Calculated properties

- Cu3As2O8 [P-1]: r²SCAN+U elastic shear modulus 42 GPa, E 106 GPa
- MnCo2Si [P4/mmm]: r2SCAN meta-GGA maximum magnetic moment on an individual atom 3.09 Bohr magnetons, spontaneous magnetization 1.33 T, absolute value of the spin polarization at E_F 100 %, E(lowest non-FM order) − E(FM) 121 meV per magnetic atom; vs experiment: MnCo2Si (L21, Fm-3m): ordered moment 3.6 μB (for Mn), saturation magnetisation 1.256 T
- Al5IrZr [P4/mmm]: r2SCAN meta-GGA total magnetic moment per atom 0.00 Bohr magnetons per atom
- C16H12N2ClF [P-1], (001)-oriented surface: r²SCAN+rVV10 E_vac − E_VBM 5.36 eV
- Co5Ti4Mg [R-3m]: DFT (PBEsol) mass density 6.65 g/cc, E_hull (compound itself excluded from the hull) 7 meV/atom, density of states at the Fermi level 0.70 per eV per atom
- La2O [P4/mmm]: r2SCAN meta-GGA strain at ultimate tensile strength (UTS) 28 %, ideal tensile strength along the c axis 5.39 GPa
- NiY4Ge8 [Pmm2], (113)-oriented surface, spin-restricted: r2SCAN meta-GGA surface energy per unit area 1.08 J m⁻²
- TiNi2Rh [P4/mmm]: r2SCAN meta-GGA mass density 9.03 g/cc, E_hull (compound itself excluded from the hull) -13 meV/atom, cohesive energy per atom 5.41 eV atom⁻¹, density of states at the Fermi level 0.46 per eV per atom